* α-cristobalite SiO₂(101) surface with 4.9 F atoms per nm², C atom (bonded to 3 H and Al; one of 2 alike) of intact adsorbed AlMe2Cl, coverage 0.61 per nm²: r²SCAN ΔSCF on r²SCAN+rVV10 geometries (remark: its lab check passed, but had no case like this) E_B(C 1s) (adsorbate-free surface E_vac = 0, calibrated to one experimental line) 289.09 eV